Computed values

## YHfZn2 [P4/mmm]
SevenNet-0 (machine-learned potential) results
volume: 20.2 Å³/atom

## Pb3MgSeTe3 [Amm2]
PBEsol results
formation energy: -0.51 eV per atom

## InAl$_{2}$P$_{3}$ [#119], +2% [001] uniaxial strain
HSE06 results
calculated energy band gap: 2.18 eV

## MgTlO$_{6}$Br [#149], same cell size and shape as MgTlO$_{6}$I
HSE06 results
remark: doubtful
calculated energy band gap: 0.79 eV